First-principles data

crystal, space group, functional, result
CuAlO(AsO4), Pnma, r²SCAN+U, largest altermagnetic splitting 0.09 eV; mean altermagnetic splitting 0.012 eV; lead of the best altermagnetic order over the best other 0.5 meV per magnetic atom
HfCuAg2, #129, r2SCAN meta-GGA, energy of formation -0.1 eV/atom
Pt2CuBe, #225, DFT (PBEsol), bulk modulus 231 GPa
Sn2O, #2, r²SCAN+rVV10, energy of formation -0.8 eV/atom
FeNi3Al4, #229, r2SCAN meta-GGA, volume 12 Å³/atom
Y2Ge, #51, r2SCAN meta-GGA, energy of formation -0.8 eV/atom
Mo2FeB2, #127, r2SCAN meta-GGA, net moment 0.0 μB/atom
NaSr3Ti2V2N8, P4mm, r2SCAN meta-GGA, computed band gap 0.0 eV
NaNi4O8, #12, r2SCAN meta-GGA, computed band gap 0.1 eV
Co8Ga, #139, r2SCAN meta-GGA, volume 11 Å³/atom
Sc3Ga2, #71, r2SCAN meta-GGA, shear modulus 42 GPa; Young's modulus 106 GPa
Na5LiB6O12, #5, r2SCAN meta-GGA, bulk modulus 161 GPa
B2 CoAl, #221, r2SCAN meta-GGA, volume 11 Å³/atom
Y2ZnRuO6, P21/m, r2SCAN meta-GGA, energy of formation -2.6 eV/atom
Sn3SbAs, #156, r²SCAN+rVV10, energy of formation 0.0 eV/atom
Ni2SbP, P212121, r²SCAN+rVV10, density 7.53 g/cm³; energy above competing phases 126 meV/atom; cohesive energy 4.32 eV/atom; states at Fermi level 0.35 per eV per atom